Simulation summary

pristine (111) facet of Ir, ordered monolayer of the carboxylic acid C13H10O2 (R-COOH → RCOO* + ½ H2, R = biphenyl-4-yl), surface density 3.93 molecules per nm², 2 in each cell / BEEF-vdW on rev-vdW-DF2 geometries (remark: not checked against measurements; a thicker slab probably binds a little more strongly) / reaction energy per molecule relative to the uncoated surface and gas-phase molecules (negative = favorable) -1.05 eV
uncoated TiC(100) substrate, ordered monolayer of the thiol C12H26S (R-SH → RS* + ½ H2, R = dodecyl), surface density 5.36 molecules per nm², 1 in each cell / rev-vdW-DF2 (remark: not checked against measurements) / reaction energy per molecule relative to the uncoated surface and gas-phase molecules (negative = favorable) -1.60 eV / energy change per unit area on reaction of the gas with the uncoated surface (negative if energy is released) -8.6 eV/nm² / substrate work function before coating 4.66 eV
bare Cu(110), ordered monolayer of the carboxylic acid C7H6O2 (R-COOH → RCOO* + ½ H2, R = phenyl), 3.19 molecules per nm², 2 per cell / rev-vdW-DF2 (remark: not checked against measurements; a thicker slab binds a little more weakly) / reaction energy per molecule relative to the uncoated surface and gas-phase molecules (negative = favorable) -1.36 eV / energy change per unit area on reaction of the gas with the uncoated surface (negative if energy is released) -4.3 eV/nm²
pristine (111) facet of Ag, ordered monolayer of the alcohol C8H18O (R-OH → RO* + ½ H2, R = octyl), surface density 3.97 molecules per nm², 2 in each cell / rev-vdW-DF2 (remark: not checked against measurements) / reaction energy per molecule relative to the uncoated surface and gas-phase molecules (negative = favorable) -0.34 eV / energy change per unit area on reaction of the gas with the uncoated surface (negative if energy is released) -1.3 eV/nm² / substrate work function before coating 4.78 eV
bare rutile TiO2(110), ordered monolayer of the phosphonic acid C10H6F17O3P (R-PO(OH)2 → RPO3H* + H*, R = 1H,1H,2H,2H-perfluorodecyl, H* on a surface anion), surface density 2.61 molecules per nm², 1 in each cell / rev-vdW-DF2 (remark: not checked against measurements; sensitive to the slab's thickness) / reaction energy per molecule relative to the uncoated surface and gas-phase molecules (negative = favorable) -3.20 eV / energy change per unit area on reaction of the gas with the uncoated surface (negative if energy is released) -8.4 eV/nm²
bare NiAl(110), ordered monolayer of the carboxylic acid C7H6O2 (R-COOH → RCOO* + ½ H2, R = phenyl), 4.33 molecules per nm², 2 per cell / BEEF-vdW on rev-vdW-DF2 geometries (remark: not checked against measurements) / reaction energy per molecule relative to the uncoated surface and gas-phase molecules (negative = favorable) -1.72 eV / substrate work function before coating 4.89 eV
pristine (111) facet of Ni, ordered monolayer of the carboxylic acid C7HF5O2 (R-COOH → RCOO* + ½ H2, R = pentafluorophenyl), surface density 3.85 molecules per nm², 2 in each cell / optB88-vdW on rev-vdW-DF2 geometries (remark: not checked against measurements) / reaction energy per molecule relative to the uncoated surface and gas-phase molecules (negative = favorable) -1.65 eV
adsorbate-free monoclinic ZrO2(001) surface, ordered monolayer of the phosphonic acid C12H27O3P (R-PO(OH)2 → RPO3H* + H*, R = dodecyl, H* on a surface anion), surface density 3.73 molecules per nm², 1 in each cell / optB88-vdW on rev-vdW-DF2 geometries (remark: not checked against measurements; the surface may rebuild to a lower form; includes a rearrangement of the surface) / reaction energy per molecule relative to the uncoated surface and gas-phase molecules (negative = favorable) -4.69 eV